DFT results

1. amorphous Al2O3 with a surface OH density of 7.2 nm⁻², C atom (in a molecule with no bond to the surface; bonded to 3 C and Ru; one of 3 alike) of intact adsorbed (2,4-dimethylpentadienyl)(ethylcyclopentadienyl)ruthenium, adsorption density 0.90 nm⁻²: r2SCAN+rVV10 (remark: one small patch, and a learned potential made the glass; the surface is metastable, as it has a lower form) shortest C-C bond distance 1.43 angstrom, longest C-C bond distance 1.50 angstrom, C-Ru bond distance 2.17 angstrom, height above the topmost non-hydrogen atom of the adsorbate-free surface 1.7 angstrom